Computed values

r2SCAN on HSE06 geometries gives Si on the N site neighboring an O interstitial defect in beta-trisilicon tetranitride in P6_3/m (charge 0, spin 1/2, on the N site with 3 Si at a mean 1.74 Å, about C1 symmetry, nucleus: Si with 3 N at 1.75 to 1.78 Å and 1 Si at 2.27 Å, 2.27 Å from the atom with the most spin) (remark: this charge is never the stable one; the isotropic part lacks core polarization) a Fermi-contact hyperfine coupling a for silicon-29 of 22.1 MHz and a silicon-29 dipolar hyperfine coupling constant (A∥ − A_iso)/2 of 2.40 MHz. PBEsol on HSE06 geometries gives interstitial Si in 4H-carborundum (4H polytype, charge -1, spin 1/2, about C1 symmetry, nucleus: Si with 2 C at 1.84 to 1.87 Å and 4 Si at 2.04 to 2.55 Å, part of the defect, 2.04 Å from the atom with the most spin) (remark: this charge is never the stable one; rough, as it's sensitive to the k-mesh; the isotropic part lacks core polarization) a Fermi-contact hyperfine coupling a for silicon-29 of 1.22 MHz and a silicon-29 dipolar hyperfine coupling constant (A∥ − A_iso)/2 of -6.84 MHz. DD-PBE0 on HSE06 geometries predicts that a substitutional C atom neighboring a F interstitial defect in Si (elemental silicon) (charge 0, spin 1/2, about Cs symmetry, nucleus: Si with 4 Si at 2.35 to 2.39 Å, 5.14 Å from the atom with the most spin) (remark: this charge is never the stable one; probably depends on the cell's size; the isotropic part lacks core polarization) has a Fermi-contact hyperfine coupling a for silicon-29 of -46.6 MHz and a silicon-29 dipolar hyperfine coupling constant (A∥ − A_iso)/2 of -1.66 MHz. DD-PBE0 on HSE06 geometries predicts that a C substitutional on Si neighboring interstitial O in alpha-quartz silicon dioxide in P3_221 (charge -1, spin 1/2, about C1 symmetry, nucleus: Si with 5 O at 1.64 to 1.84 Å, 1.64 Å from the atom with the most spin) (remark: this charge is never the stable one; the isotropic part lacks core polarization) has a Fermi-contact hyperfine coupling a for silicon-29 of 50.5 MHz and a silicon-29 dipolar hyperfine coupling constant (A∥ − A_iso)/2 of -1.06 MHz. PBEsol on HSE06 geometries predicts that O on the N site neighboring a Si-site vacancy in orthorhombic Si2N2O (disilicon dinitride oxide) in Cmc2_1 (charge -2, spin 1/2, about C1 symmetry, nucleus: Si with 2 O at 1.65 to 1.67 Å and 2 N at 1.66 to 1.75 Å, part of the defect, 1.66 Å from the atom with the most spin) (remark: the isotropic part lacks core polarization) has a Fermi-contact hyperfine coupling a for silicon-29 of 13.7 MHz and a silicon-29 dipolar hyperfine coupling constant (A∥ − A_iso)/2 of -2.25 MHz. DD-PBE0 on HSE06 geometries predicts that interstitial Si in zinc blende SiGe (an ordered alloy, charge +1, spin 1/2, about C1 symmetry, nucleus: Si with 4 Ge at 2.39 to 2.41 Å, 3.29 Å from the atom with the most spin) (remark: this charge is never the stable one; sensitive to the k-mesh; the isotropic part lacks core polarization) has a Fermi-contact hyperfine coupling a for silicon-29 of -18.9 MHz and a silicon-29 dipolar hyperfine coupling constant (A∥ − A_iso)/2 of 0.23 MHz.